| crystal | symmetry | theory | Debye temperature from elastic wave velocities [K] |
|---|---|---|---|
| Au₄In₄Sn₃Bi | Pm | PET-MAD-S 1.6 (machine-learned potential) | 102.9 |
| Y4SeS7 | P1 | HSE06 | 329.8 |